* LuScAs2O8 (No. 119): DFT (r2SCAN) CBM effective mass 0.52 mₑ
* SrMgO2 (No. 152): DFT-PBEsol CBM effective mass 0.38 mₑ
* ordered AlAs0.75Sb0.25 (No. 25): DFT-PBEsol CBM effective mass 0.20 mₑ
* BaAg2Br8 (I422): DFT (r2SCAN) (remark: doubtful: it relaxed to a cell whose proportions differ from the given one's by over 8%) CBM effective mass 0.68 mₑ
* Ga3AlBN5 (No. 160): rev-vdW-DF2 CBM effective mass 0.26 mₑ
* LuAuO2 (P63/mmc): hybrid DFT (HSE06) CBM effective mass 0.44 mₑ
* ordered AlAs0.8Sb0.2 (No. 119): MS1 (remark: doubtful) CBM effective mass 0.36 mₑ
* ordered Rb1.5K0.5Se (No. 115): DFT-PBEsol CBM effective mass 0.31 mₑ
* Mg4ZnS5 (I-4m2): SCAN+rVV10 CBM effective mass 0.26 mₑ
* CaMgAsBr (No. 129): DFT-PBEsol CBM effective mass 0.35 mₑ
* BiInF4 (No. 15): r2SCAN+SOC CBM effective mass 0.85 mₑ
* MgCdZn2O4 (No. 121): DFT-PBEsol CBM effective mass 0.17 mₑ
* BeLi2Cl4 (No. 121): r2SCAN+SOC CBM effective mass 0.49 mₑ
* zinc silicon nitride (No. 160): DFT (r2SCAN) CBM effective mass 0.25 mₑ
* KNaTl2Br4 (No. 10): mBEEF CBM effective mass 0.76 mₑ
* Ca3GeO5 (P-43m): DFT (r2SCAN) CBM effective mass 0.43 mₑ
* Ag3NbSeTe3 (No. 160): r2SCAN+D3(BJ) CBM effective mass 0.34 mₑ
* AgZn2BO4 (No. 121): DFT (r2SCAN) CBM effective mass 0.30 mₑ
* Ba2MgAlBO6 (No. 160): DFT-PBEsol CBM effective mass 0.47 mₑ
* ordered In0.2Al0.8P (No. 44): r2SCAN+D3(BJ) (remark: doubtful) CBM effective mass 0.34 mₑ
* MgBeSi2As4 (No. 82): rMS-RPBEl CBM effective mass 0.39 mₑ
* Li3Hg2In3Te8 (No. 81): DFT (r2SCAN) CBM effective mass 0.15 mₑ
* NaLaHfSnO6 (R3): SCAN+rVV10 CBM effective mass 0.66 mₑ
* BeHgS2 (No. 31): hybrid DFT (HSE06) CBM effective mass 0.25 mₑ